Simulation summary

1. monoclinic ScTaS4 (P2/m): DFT (LDA) calculated occupied-unoccupied gap 0.000 eV